Simulation summary

The recoil ejection of O from the surface of initially bare TiN(100), then modified (added O: 1.4 per nm²) (kick along the outward normal to the O atom, which has 1 O-Ti bond to the surface and is outermost, 0.71 nm² cell at 0 K) was studied in r²SCAN, where its bond length d_O–Ti to the substrate before the impulse equals 1.66 angstrom, its net Bader charge of the kicked oxygen atom prior to recoil equals -0.95 e and its average QTAIM charge of the Ti atoms directly bonded to it before the impulse equals 1.94 e.